Simulation summary

A film, in (11$\bar{2}$0) orientation, of InGaTe (thickness t ≈ 8 Å) was studied in v2-sregTM, where its vacuum work function equals 3.9 eV. Within DFT-PBEsol, the (001) surface plane of monoclinic MgHf$_2$S$_4$ (C2/m, #12) (film 11.0 angstroms in thickness) is found to have a vacuum work function of 4.9 eV. Within DFT-PBEsol, the (110) surface plane of tetragonal Ta$_3$Nb$_5$ (P4/mmm, #123) (film 6.9 angstroms in thickness) is found to have a vacuum work function of 4.7 eV. Within DFT-PBEsol, a (11-20) film of SrMgZn2Ge2 (about 9 Å thick (on the ordered crystal's own axes), with In for the outermost Zn) is found to have a vacuum work function of 3.9 eV. Within WC, the (001) surface plane of monoclinic Pt$_2$Ni$_5$Ga$_2$ (C2/m, #12) (film 11.0 angstroms in thickness) is found to have a vacuum work function of 4.9 eV. Within hybrid DFT (HSE06), the (10$\bar{1}$0) surface plane of trigonal Sc$_2$Rh$_3$Ga (P$\bar{3}$m1, #164) (film 11.4 angstroms in thickness) is found to have a vacuum work function of 3.7 eV. Within HISS, the (110) surface of PtAu4Ag (Cmc21) (8.4 Å film) is found to have a vacuum work function of 5.1 eV. The (010) surface plane of orthorhombic LaZn$_2$GaGe (Imm2, #44) (film 4.3 angstroms in thickness) was studied in DFT-PBEsol, where its vacuum work function equals 4.3 eV. The (100) surface plane of tetragonal CaZn$_2$Sn$_2$ (I4/mmm, #139) (film 6.7 angstroms in thickness) was studied in WC, where its vacuum work function equals 3.9 eV. Within DFT-PBEsol, the (101) surface of MnGe2 (I4/mcm) (13.2 Å film) is found to have a vacuum work function of 4.6 eV. Within DFT (r2SCAN), the (10$\bar{1}$0) surface plane of hexagonal MoCo$_5$ (P$\bar{6}$2m, #189) (film 7.5 angstroms in thickness) is found to have a vacuum work function of 4.5 eV. The (100) surface plane of tetragonal ZrAu$_2$Al$_2$ (P4/nmm, #129) (film 6.1 angstroms in thickness) was studied in DFT-PBEsol, where its vacuum work function equals 4.4 eV. Within WC, the (100) surface plane of tetragonal La$_2$Mn$_2$O$_3$Se$_2$ (I4/mmm, #139) (film 6.0 angstroms in thickness) (remark: not the ground state) is found to have a vacuum work function of 2.8 eV. A (111)-oriented film of Fr₂WBr₆ (thickness ≈ 12 Å, indices referred to the ordered cell, I substituted for the outermost Br) was studied in DFT-PBEsol, where its vacuum work function equals 4.2 eV. Within DFT (r2SCAN), the (100) surface plane of tetragonal Nb$_2$MoGa$_2$ (P4/mbm, #127) (film 13.5 angstroms in thickness) is found to have a vacuum work function of 4.3 eV. The (100) surface plane of tetragonal TiNi$_5$Cu$_2$ (I4/mmm, #139) (film 9.0 angstroms in thickness) was studied in r2SCAN+rVV10, where its vacuum work function equals 4.7 eV. A film, in (001) orientation, of SrIr$_4$Ga$_2$Ge$_4$ (film thickness ~9 Å, plane indexed on the ordered lattice) was studied in mBEEF, where its vacuum work function equals 5.1 eV. The (001) surface plane of orthorhombic YbPdZn (Pnma, #62) (film 15.6 angstroms in thickness) was studied in hybrid DFT (HSE06), where its vacuum work function equals 2.8 eV. The (110) surface plane of tetragonal HfZrMoZn (P4mm, #99) (film 4.8 angstroms in thickness) was studied in DFT-PBEsol, where its vacuum work function equals 4.2 eV. Within hybrid DFT (HSE06), the (100) surface of Pt3Cu4 (I4/mmm) (6.8 Å film) is found to have a vacuum work function of 4.6 eV. The (100) surface plane of tetragonal Ti$_2$Ga$_5$ (P4/mbm, #127) (film 13.6 angstroms in thickness) was studied in DFT-PBEsol, where its vacuum work function equals 3.9 eV. The (110) surface plane of cubic MgNbRuAl (F$\bar{4}$3m, #216) (film 8.8 angstroms in thickness) was studied in DFT-PBEsol, where its vacuum work function equals 4.2 eV. Within DFT (r2SCAN), the (101) surface of Co2ZnAl3 (P4/mmm) (5.5 Å film) (remark: doubtful) is found to have a vacuum work function of 4.1 eV. Within AM05, the (101) surface plane of tetragonal Nb$_5$S$_4$ (I4/m, #87) (film 6.2 angstroms in thickness) is found to have a vacuum work function of 3.4 eV. Within hybrid DFT (HSE06), a film, in (10$\bar{1}$0) orientation, of Hf$_2$AlB$_6$ (film thickness ca. 9 Å, Miller–Bravais indices {11-20} in the underlying hexagonal lattice) is found to have a vacuum work function of 4.3 eV. The (001) surface plane of orthorhombic VCr$_3$ (Cmcm, #63) (film 6.0 angstroms in thickness) was studied in hybrid DFT (HSE06), where its vacuum work function equals 4.9 eV. Within DFT-PBEsol, a film, in (100) orientation, of Pd$_4$Au$_4$Bi (ca. 9 Å thick, in the ordered crystal's own setting, outermost Au sites occupied by Cd) is found to have a vacuum work function of 4.5 eV. A nanosheet of Mo₂ReS₅Te (Cm, #8) (1-layer) was studied in vdW-DF-C09 (remark: doubtful), where its vacuum work function equals 4.8 eV. Within hybrid DFT (HSE06), the (100) surface plane of orthorhombic Zr$_3$SiN (Cmcm, #63) (film 6.9 angstroms in thickness) is found to have a vacuum work function of 3.0 eV. Within mBEEF, the (100) surface plane of tetragonal MoCoNi$_2$ (I4/mmm, #139) (film 8.7 angstroms in thickness) is found to have a vacuum work function of 4.7 eV. Within DFT-PBEsol, a film, in (001) orientation, of Hf$_2$Sn (thickness t ≈ 14 Å) is found to have a vacuum work function of 4.0 eV. Within PBEsol+SOC, the PrCo₂B₂ (101) surface (I4/mmm, #139) (9.9 Å slab) is found to have a vacuum work function of 4.8 eV.